At the HSE06 on r2SCAN geometries level, a Ga atom (bonded to 5 O; to 6 O without the defect; 2.32 Å from the defect) at an O vacancy holding two H (charge 0; as two H on metals; the missing O was bonded to 2 In, 1 Ga and 1 Zn; nearest metals In at 2.1 Å, Zn at 2.2 Å, Ga at 2.3 Å, In at 2.6 Å and Zn at 3.0 Å) in amorphous InGaZnO4 (a-InGaZnO4) (remark: such values missed their lab check; a learned potential made the glass) shows a C_Q(⁷¹Ga) of 21.6 MHz.